The (321) surface plane of Cr2Si (chromium silicide) [I4/mcm] was studied in r²SCAN, where its work function equals 4.12 eV.

Within r²SCAN, the (110) surface plane of Ta3Si2 (tantalum silicide) [I-42m] is found to have a work function of 4.55 eV.

Within r²SCAN, the (001) surface plane of HfTi2O (hafnium titanium oxide) [Cmmm] is found to have a work function of 3.65 eV.

The (001) surface of Na14Tl [P42/mnm] was studied in r²SCAN, where its work function equals 2.58 eV.

Within r²SCAN, the (10-1) surface plane of Ti2TaNbC4 (titanium tantalum niobium carbide) [P2/c] is found to have a work function of 3.76 eV.

Within r²SCAN+rVV10, the (001) surface plane of AgHgCdTe3 (silver mercury cadmium telluride) [C2/m] is found to have a work function of 6.20 eV.

Within r²SCAN, the (001) surface plane of NiZnAs (nickel zinc arsenide) [P4/nmm] (spin polarization neglected) is found to have a work function of 4.46 eV.

Within r²SCAN, the (11-22) surface plane of Hf5As4 (hafnium arsenide) [P63/mcm] is found to have a work function of 3.88 eV.

Within r²SCAN, the (210) surface plane of LiNi2Al intermetallic [Fm-3m] is found to have a work function of 3.86 eV.

The (10-11) surface plane of La2RuIr3 intermetallic [P-3m1] was studied in r²SCAN+rVV10, where its work function equals 2.86 eV.

The (0001) surface plane of Hf3Zr2Hg2C2N2 [R-3m] was studied in r²SCAN, where its work function equals 4.41 eV.

Within r²SCAN, the (111) surface plane of Fe3Se4 (iron selenide) [Fd-3m] is found to have a work function of 5.41 eV.